DFT results

Formula	Space group	System	Theory	Remark	Result
aqueous cleavage of the Al-N bond of [Al(OH)3-NH2]⁻ (a cluster model of AlN in an alkali) by HF with H3O⁺	-	pathway with the new ligand coordinating to the metal first, 3 additional explicit waters, preformed etchant complex at 1 mol/L	ωB97M-V/C-PCM//B3LYP-D4	this method missed its lab check; includes the metal's uptake of water; the metal may hold too few waters	G(reactant complex) − G(separated reactants) at 25 °C -149.6 kJ mol⁻¹; Gibbs free energy of the first transition state (Al-F bond formation and 3 H transfers) relative to the separated reactants at 25 °C -134.6 kJ mol⁻¹; Gibbs energy with respect to the infinitely separated reactants of the intermediate with the bond intact and a new group other than water coordinated to the metal at 25 °C -200.6 kJ mol⁻¹; ΔG‡(TS2) with respect to the separated reactants for Al–N bond scission at 25 °C -177.0 kJ mol⁻¹; ΔGPC relative to isolated reactants (T = 25 °C) -214.4 kJ mol⁻¹
RuSi	Pm3̄m	Sᵢ migration, p(S₂) = 1 bar, dilute-solution approximation, compound formation neglected	r2SCAN+rVV10 + harmonic transition-state theory on rescaled r2SCAN geometries and vibrations	not checked against measurements; the small cell strains the interstitial, raising its energy; the small cell strains the saddle, raising its energy	log10 permeability in atoms/(m·s) at 100 °C -79.0; log10 permeability in atoms/(m·s) at 400 °C -36.0; log10 permeability in atoms/(m·s) at 800 °C -16.0